Computed values

Calculations on gaseous Fe(C4H6)(CO)2 (name: (butadiene)dicarbonyliron) with ωB97M-V//ωB97X-D3(BJ) (remark: a ground state's spin is unsure) yield a Fe 3d weight in the hole orbital created by vertical ionization of 84 %, a C 2p weight in the hole orbital created by vertical ionization of 9 %, an O 2p weight in the hole orbital created by vertical ionization of 5 % and a root-mean-square orbital radius r_rms of the electron removed by vertical ionization of 1.2 angstrom.

With ωB97M-V//ωB97X-D3(BJ), we obtain for gaseous FeCl2(CO) (name: carbonyldichloroiron) a Fe 3d weight in the hole orbital created by vertical ionization of 94 % and a root-mean-square orbital radius r_rms of the electron removed by vertical ionization of 0.9 angstrom.

With ωB97M-V//ωB97X-D3(BJ), we obtain for gaseous FeCpH (name: (cyclopentadienyl)hydridoiron) a Fe 3d weight in the hole orbital created by vertical ionization of 97 % and a root-mean-square orbital radius r_rms of the electron removed by vertical ionization of 0.8 angstrom.

With ωB97M-V//ωB97X-D3(BJ), we obtain for gaseous FeCl(CO) (name: carbonylchloroiron) a Fe 3d weight in the hole orbital created by vertical ionization of 72 %, a Cl 3p weight in the hole orbital created by vertical ionization of 11 %, a C 2p weight in the hole orbital created by vertical ionization of 9 %, an O 2p weight in the hole orbital created by vertical ionization of 7 % and a root-mean-square orbital radius r_rms of the electron removed by vertical ionization of 1.4 angstrom.